Within DFT-r2SCAN, BaAgInSn2 (I-4m2) is found to have a V/N of 29.1 Å³/atom.
ZnCdTe2 (#122) was studied in HSE06+D3, where its V/N equals 30.3 Å³/atom.